First-principles data

Within r2SCAN meta-GGA, Hf₃Ni₅ [Cmcm] (remark: with spin-orbit coupling) is found to have a formation energy with respect to competing phases of 41 meV atom⁻¹.
LaBiO₃ [R3c] was studied in B3LYP, where its net magnetic moment μ equals 0.00 μ_B/atom.
Within r2SCAN+U, Li₂₄CaMn₃Cl₃₂ [I4/mmm] (remark: the magnetic order is undecided) is found to have a largest atomic magnetic moment of 4.48 μ_B, a saturation magnetisation μ_0M_s of 0.05 T and a lowest energy among non-FM spin configurations, referenced to FM of -1 meV per magnetic atom.
Ba₇MgAs₁₆S₃₂ [P1] was studied in a fit to the RPA's screening (on r2SCAN's bands), where its screening wave vector equals 1.21 Å⁻¹.
Within r2SCAN+rVV10, ScAl₂Ge [P4/mmm] is found to have a mass per unit volume of 4.15 g/cm³, a formation energy with respect to competing phases of 74 meV atom⁻¹, an atomization energy per atom of 4.36 eV per atom and a density of states at the Fermi energy of 0.35 per eV per atom.
The (010) surface of Sr3Mg2In9 [Immm] was studied in r2SCAN meta-GGA, where its E_surf equals 0.66 J/m2.
A (101̄0) slab of NiCuSb₂ [P3̄m1] (slab: large) was studied in r2SCAN meta-GGA, where its DFT-r2SCAN adsorption energy of atomic hydrogen equals 0.001 eV.
Within r2SCAN meta-GGA, ScTi₄N₅ [I4/m] is found to have an E_f of -1.98 eV per atom.
A Siᵢ center in BiTa₇O₁₉ [P6̄c2] was studied in the study of a defect (r2SCAN, against HSE06's band edges), where its defect formation energy at mid-gap under the most favorable growth conditions equals 1.10 eV and its interstitial E_f at EF = Eg/2 (elemental chemical potential) equals -2.62 eV.
A (114) slab of scheelite-type CaMoO₄ [I4₁/a] was studied in r2SCAN meta-GGA, where its E_surf equals 0.65 J/m2.
Sr₂₄Ca₇MgO₃₂ [R3m] was studied in PBE0, where its cell volume per atom equals 16.4 A^3/atom.
Ag₁₆GeSi₇S₂₄ [P1] was studied in r2SCANh, where its E_f equals -0.48 eV per atom.